Compound	System	Functional	Remark	Hf 4f7/2 CLS relative to the substrate component [eV]
(001)-oriented monoclinic HfO₂ after surface hydroxylation (7.6 × 10¹⁴ OH/cm² in bridging sites)	surface Hf atom (bonded to 6 O, and to N of the adsorbate; 0.9 Å below the adsorbate-free surface's top heavy atom) beside the adsorbed product of the step O-H* + Hf(NEtMe)4 → O-Hf(NEtMe)3* + HNEtMe, surface coverage 0.95 nm⁻²	HSE06 ΔSCF on r²SCAN+rVV10 geometries	its lab check passed, but had no case like this; the product may have lower forms; less sure for a transition metal in a compound	-0.01